First-principles data

Calculations on a 2D form of GaInSeTe (-1.2% in-plane biaxial strain) with AM05 yield a hole mass (harmonic mean over directions) of 0.206 m_e, an energy relative to the unstrained cell of 2.055 meV/atom and a mean in-plane stress, positive in tension of -0.782 N/m. With DFT-r2SCAN, we obtain for TiZrHf2Se8 (I-4, tetragonal) a hole mass (harmonic mean over directions) of 0.398 m_e. With DFT (LDA), we obtain for AlGa2BN4 (Pm, monoclinic) (remark: doubtful) a hole mass (harmonic mean over directions) of 0.565 m_e. Calculations on PbCa3F8 (Cmmm, orthorhombic) with DFT-PBEsol yield a hole mass (harmonic mean over directions) of 4.243 m_e.